{"formula": "MnAs2O5", "sg": "P1", "xc": "the learned potential PET-OMATPES, at its own relaxed structure and not DFT's", "MLIP-relaxed volume [A^3/atom]": 15.32, "formation energy (MLIP relaxation, no DFT) [eV atom⁻¹]": -1.494, "energy above hull after MLIP-only relaxation [meV per atom]": 46}